GGA-PBEsol gives the Zr2AlN MAX phase (20-21) surface a γ_surf of 1.9 J/m2.
HSE gives Ba2ThTiO6 (P4/mmm) a computed minimum direct band gap of 3.87 eV.
strained cells' levels (r2SCAN, without spin-orbit coupling) gives Cu2BeSiTe4 (I-42m) a deformation potential constant for holes of 2.0 eV.
r²SCAN gives BaZnGa (P-6m2) a mass density of 5.26 g/cc, a formation energy with respect to competing phases of 46 meV/atom, an E_coh of 2.49 eV/atom and a DOS(EF) of 0.71 per eV per atom.
r²SCAN gives Ta4SiB (P4/mcc) a formation energy of -0.6 eV/atom.
HSE06, on the structure from r2SCANh predicts that wurtzite ZnO (P63mc) has an optical dielectric constant ε∞ calculated with HSE06 of 3.73. Experiment gives it an electronic permittivity of 3.75 (wurtzite).
r²SCAN predicts that Tm6Ni2Si (Immm) (remark: 4f moments left out; the magnetic order is undecided) has a largest site-resolved magnetic moment of 0.11 μ_B, a magnetic polarization J of 0.01 T, a magnitude of the spin polarisation of the Fermi-level density of states of 2 % and an energy of the lowest non-ferromagnetic order relative to the ferromagnetic state of 1 meV per magnetic atom.
r²SCAN predicts that ScPtIn (P-62m) has a 300 K resistivity of 8-nm-wide square nanowires calculated with the r²SCAN functional of 36.9 μΩ-cm.
r2SCAN+U predicts that Mn2CrSbO6 (P21/c) has a mass density of 5.92 g/cc and a formation energy with respect to competing phases of 31 meV/atom.
r²SCAN gives the Sc3PtSi3 (001) surface (Pnma) a γ_surf of 1.6 J/m2.
r2SCAN+rVV10, for the best-conducting or the mean polarisation predicts that Dy3Pd2In3 (Cmcm) (remark: above a zero of ε1 at 2.84 eV that is too damped to count) has a lowest plasmon excitation energy (polarization-averaged or polarized along the best-conducting direction) of 12.48 eV.
r²SCAN predicts that the SrNiAl4 (041) surface (Cmcm) (spin polarization neglected) has a γ_surf of 1.0 J/m2.
r2SCAN, from the Fermi surface predicts that Zr4Ni2N (Fd-3m) has a direction-averaged plasma frequency of 1.90 eV.
r²SCAN predicts that the MgSi2 (310) surface (P4332) has a WF of 3.8 eV.
r²SCAN gives Na2CdTeS (P3m1) a formation energy of -1.0 eV/atom.
r²SCAN gives Ti2InC MAX phase a line resistivity at 8 nm linewidth and 300 K (square cross-section, r2SCAN with any spin-orbit coupling correction) of 18.4 μΩ-cm, an electron Drude lifetime τD at T = 300 K from r2SCAN, with spin–orbit correction if any of 31.4 fs, a phonon-limited resistivity at 77 K from the Ziman formula (r2SCAN, including any spin-orbit correction) of 1.05 μΩ-cm, a plasma energy ħω_p (r2SCAN) of 3.62 eV, a r2SCAN phonon-limited temperature coefficient of resistivity α at 300 K with any correction for spin-orbit coupling of 0.430 % per K and a ρ_max/ρ_min over directions (r2SCAN, SOC-corrected where applicable) of 4.82.